First-principles data

4H-SiC (P63mc), B on C's site next to a vacancy of Si, on the hexagonal site of Si and the quasi-cubic site of C, net spin 0 μB at charge +3 and 1 μB at charge +2 by DFT-HSE06 (remark: it has rearranged away from the named sites; the spin is unsure; may be a broken-symmetry spin state; one charge is never the lowest (negative U); such energies were too low in their lab check) => vertical photoluminescence energy for electron capture at charge +3 2.16 eV, vertical optical ionization energy, electron to the conduction band, initial charge state +2 2.85 eV, vertical PL energy, valence band hole captured by the defect at q = +2 0.29 eV, vertical hole photoionization energy of the defect in charge state +3 0.98 eV